Calculated properties

| Compound | Space group | System | Functional | Remark | Result |
|---|---|---|---|---|---|
| fluorinated (001) surface of monoclinic HfO2 with a bridging F coverage of 7.6 nm⁻² | - | F atom (bonded to Si; one of 2 alike) of intact adsorbed SiF4, at a coverage of 0.95/nm² | HSE06 ΔSCF on r2SCAN+rVV10 geometries | not checked against measurements; one of several forms of this termination; the surface is metastable, as it has a lower form; at best metastable, as a reacted form is lower | F 1s BE shift (reference: F attached to Si in SiF4 vapor) -2.40 eV |
| reaction Mo((CH3)3CN)2(N(CH3)2)2* → Mo((CH3)3CN)2(N(CH3)2)* + N(CH3)2* on Si-terminated tetragonal MoSi2(112) precovered with 4.8 Cl per nm² | - | in-plane cell area 1.65 nm² | RPBE//rev-vdW-DF2 | the surface itself rearranges; the layer rearranges into a higher form than its reference, and a lower one may exist; the clean surface was searched harder than the layer; it binds differently on the clean surface | difference in gas-referenced transition-state energy between the covered and clean surfaces (covered − clean) 4.04 eV |
| Hf0.5Zr0.5O2:Al,H (P21/c monoclinic) with 6.25% cation-site Al and 3.12% anion-site H | - | fully relaxed, single Hf15Zr15Al2O62H2 SQS | r2SCAN+rVV10 | - | effective coordination number of Al 5.3; average bond distance of Al to its bonded neighbors 1.934 angstrom; effective coordination number of Hf 6.7; average bond distance of Hf to its bonded neighbors 2.122 angstrom; effective coordination number of Zr 6.6; average bond distance of Zr to its bonded neighbors 2.131 angstrom |
| wurtzite GaN | P63mc | Mg on Ga's site next to Zn on Ga's site, net spin 2 μB at charge 0 and 1 μB at charge -1 | DFT-r2SCAN | depends on the cell's size; such values missed their lab check | PL FWHM (0 K, electron capture, initial charge 0) 0.28 eV |
| a Si vacancy with added 2 H near the interface of HfO2/SiO2 on Si(001) | - | 3.0 Å into the Si from interface 1, the upper (001) face of Si against SiO2 | HISS | one site in one model; one charge is only metastable; the same calculation in HSE06 missed its lab check | trap energy ET − EV for the +2/+1 transition, referenced to the Si valence band -0.16 eV; trap energy ET − EV for the -1/-2 transition, referenced to the Si valence band 1.80 eV |
| aqueous cleavage of the Si-Si bond of SiHF-Si on an edge of a ten-atom cage cut from silicon and capped with H, as on a (100) face (a cluster model of silicon) by acid hydrolysis with H3O⁺ | - | 1 M etchant plus 3 more explicit water molecules, associative channel, second alternative to the lowest channel identified | LC-ωPBE-D3(BJ)/SMD//B3LYP-D4 | this method missed its lab check; rough, as a constrained structure stands in for a saddle; probably too high, as the hydronium must stay beside the bond | ΔG‡(25 °C, largest rise from reactants or any earlier minimum) 174.7 kJ mol⁻¹ |
| Si-Si bond oxidation of SiH3-SiH3 (silicon cluster model) by H2O2 in aqueous solution | - | stepwise oxidative pathway, 1 M etchant, 4 added explicit waters | PBE0-D3(BJ)/SMD//B3LYP-D4 | this method missed its lab check; in ωB97M-V/SMD it lies below a neighboring minimum, so is no barrier from that side | first transition-state Gibbs energy referenced to infinitely separated reactants (silicon–oxygen bond formation and 2 hydrogen transfers, 25 °C) 81.0 kJ mol⁻¹ |
| a-GaZnO (Ga:Zn = 5:1) | - | Ga atom (with a share of the trapped electrons; neighbours O at 1.89, 1.93 and 2.00 Å; nearest metal Zn at 2.45 Å; 3.59 Å from the defect) at interstitial H (charge -1; as a hydroxyl; nearest metals Ga at 2.3 Å, Ga at 2.6 Å, Ga at 2.7 Å, Zn at 3.0 Å and Ga at 3.2 Å) | DFT-r2SCAN | not checked against measurements; a learned potential made the glass; metals trap two of the electrons; includes a lasting rearrangement of the glass; without the cell's charged background, about 0.2 eV higher per unit of positive charge; with the core hole its sign may differ | ΔEB(Ga 1s, initial state) with respect to the pristine-film Ga average 0.11 eV; initial-state Ga 1s core-level shift (CLS) from the same atom's binding energy in the pristine structure -0.12 eV |
| wurtzite AlN co-doped with Zn (8.33% of cation sites) and Ti (8.33% of cation sites) | - | (0001) film, 0% biaxial strain, Al40Zn4Ti4N48 SQS cell, homogeneous polarization switching via the h-BN-like structure | DFT-PBEsol | not checked against measurements | switching barrier Eb 318.5 meV per formula unit; reaction energy of polarization switching, E_final − E_initial, without dopant rearrangement 3.1 meV per formula unit; switched charge density along c divided by two (Ps) 129.5 μC/cm2 |
| outward hopping of N at the Sc termination of ScSi(010) | - | lattice axes ordered c < a < b, 1.7 N/nm², outward from the preferred site in the top 2.15 Å to the preferred surface site | RPBE on rescaled rev-vdW-DF2 geometries | not checked against measurements | overall electronic energy barrier (w/o ZPVE) 1.18 eV |
| (101) surface of α-cristobalite SiO2 with 4.9 Q³ silanols/nm² | - | band of the antisymmetric C-H stretch of CH2 bonded to C and N (2 modes per cell) at the reacting site after the step O-SiMe3* + SiH2(NEt2)2 → O-SiH2(NEt2)* + SiMe3(NEt2) (earlier: SiMe3(NMe2) binds at O-H and loses NMe2 as HNMe2), in-plane cell area of 1.6 nm² | DFT-PBEsol | not checked against measurements; the product may have lower forms; rough, from few k-points | in-plane IR intensity per cell (x + y) 28 km/mol |
| sapphire (Al2O3) | - | platinum at the aluminum position, spin-polarized, total moment 1 μB at charge state +2 and 0 μB at charge state +1 | HISS | such values missed their lab check | Franck–Condon relaxation energy in charge state +2 after a vertical transition from charge state +1 0.98 eV; S (q = +2, from the q = +1 geometry) 14; 1D effective phonon energy ħΩ, charge +2, +2/+1 CCD 59 meV; Franck–Condon relaxation energy in charge state +1 after a vertical transition from charge state +2 1.20 eV; S (q = +1, from the q = +2 geometry) 16; 1D effective phonon energy ħΩ, charge +1, +2/+1 CCD 66 meV |